Within HSE06 ΔSCF on r2SCAN+rVV10 geometries, a surface Si atom (bonded to H and 3 Si, and to Co of the adsorbate; 0.1 Å below the adsorbate-free surface's top heavy atom) beside the adsorbed product of the step Si-H* + CoCp(CO)2 → Si-Co(CO)2* + CpH on Si(100)-(2×1), with one H on each dimer atom (coverage 0.85 per nm²) (remark: its lab check passed, but had no case like this; the product may have lower forms) is found to have a Si 2p3/2 BE (vs. E$_{vac}$ of the adsorbate-free surface, one-point calibration to experiment) of 104.48 eV and a XPS chemical shift of Si 2p3/2 from the substrate component of 0.57 eV.

A Si atom (in I3Si; bonded to 3 I, and to N of the surface) of the adsorbed product of the step N-H* + SiI4 → N-SiI3* + HI on β-Si$_3$N$_4$(0001) slab terminated by 6.0 NH$_2$ and 6.0 NH per square nanometer of surface (0.67 nm⁻² coverage) was studied in r2SCAN ΔSCF on r2SCAN+rVV10 geometries (remark: its lab check passed, but had no case like this; the product may have lower forms), where its Si 2p3/2 BE (vs. E$_{vac}$ of the adsorbate-free surface, one-point calibration to experiment) equals 106.64 eV, its XPS chemical shift of Si 2p3/2 from the substrate component equals 1.97 eV, its initial-state term of ΔE$_B$(Si 2p3/2) relative to the substrate line equals 2.39 eV and its final-state (screening) contribution to the Si 2p3/2 binding energy shift from the substrate line equals -0.42 eV.